Computed values

[optB88-vdW] Ni-Co-Ga compound Ni3Co3Ga2 in Pmmm, No. 47: magnetic moment = 0.57 μB/atom
[DFT-PBEsol] LaCrO3 (lanthanum chromite) in Imma, No. 74: magnetic moment = 0.00 μB/atom
[DFT-HSE06] Ag2Sb2MnSe6 in C2/c, No. 15: magnetic moment = 0.38 μB/atom
[LAK] MnS (manganese(II) sulfide) in Cmc21, No. 36: magnetic moment = 0.00 μB/atom
[vdW-DF-C09] Cr-Pd-Ag compound CrPd2Ag6 in C2/m, No. 12: magnetic moment = 0.45 μB/atom
[DFT-r2SCAN] Cr2Se2ClI in Pmm2, No. 25, biaxially strained by +1% in the (001) plane: magnetic moment = 1.00 μB/atom
[revTPSS] Na2CaMnP2O8 in P-3m1, No. 164: magnetic moment = 0.36 μB/atom
[TM] sodium manganese fluoride (Na2MnF6) in P-31m, No. 162, antiferromagnetic order between adjacent (11-20) planes: magnetic moment = 0.00 μB/atom
[DFT-r2SCAN] Co-Pt-Ni compound Co2Pt2Ni3 in Cm, No. 8: magnetic moment = 1.00 μB/atom
[HISS] neptunium cobalt germanide (NpCo2Ge2) in I4/mmm, No. 139 (remark: doubtful: the cells may be in different spin or electronic states, so their differences needn't come from the stated change): magnetic moment = 0.64 μB/atom
[DFT-PBEsol] Ru-Fe-Ni-Al compound Ru2FeNiAl4 in P4mm, No. 99: magnetic moment = 0.07 μB/atom
[BEEF-vdW] lead manganese zinc fluoride (PbMnZnF6) in P312, No. 149: magnetic moment = 0.56 μB/atom
[vdW-DF-cx] Co-Pt-Cu compound Co3Pt4Cu in P4/mmm, No. 123: magnetic moment = 0.87 μB/atom
[DFT-PBEsol] Hf-Mn-Cu compound HfMn2Cu3 in P4/mmm, No. 123: magnetic moment = 0.00 μB/atom
[DFT-r2SCAN] Na2MgCuF6 in R3: magnetic moment = 0.10 μB/atom
[AM05] hafnium iron germanide (HfFe6Ge6) in P6/mmm, No. 191, (10-10) biaxial strain, ε_∥ = -2.4%, ε_⊥ = 0: magnetic moment = 0.52 μB/atom
[MN15-L] calcium iridium oxide (Ca3IrO6) in Fm-3m, No. 225: magnetic moment = 0.30 μB/atom
[TM] Heusler Cu2MnSn, up-up-down-down magnetic structure: magnetic moment = 0.00 μB/atom [expt.: Cu2MnSn (L21, Fm-3m): saturation moment per atom 1.03 μB (spontaneous magnetisation at 4.2 or 5 K)]
[DFT-PBEsol] V-Cr-Fe compound V8CrFe3 in C2/m, No. 12: magnetic moment = 0.14 μB/atom
[DFT-r2SCAN] PuOs2 in P63/mmc: magnetic moment = 1.36 μB/atom
[v2-sregTM] NdBiSbO4Cl in I4/mmm, No. 139: magnetic moment = 0.37 μB/atom
[DFT-HSE06] NpAu2Ge2 in I4/mmm, +0.75% uniaxial strain along [100] (remark: not the ground state; doubtful: the cells may be in different spin or electronic states, so their differences needn't come from the stated change): magnetic moment = 0.80 μB/atom
[DFT-HSE06] LiZrCoSi in P-43m: magnetic moment = 0.25 μB/atom
[PBEsol+U] calcite-type iron borate in R-3c, No. 167: magnetic moment = 0.00 μB/atom